Calculated properties

fluorinated α-Al2O3(0001), with 15.3 F per nm², reaction Al* + F* + Al(CH3)3(g) → Al(CH3)* + AlF(CH3)2(g) at a top Al atom (originally bonded to 3 O and 3 F), 1.37 nm² cell
functional: r2SCAN+rVV10
remark: not checked against measurements
ligand uptake energy (negative = exothermic): 0.85 eV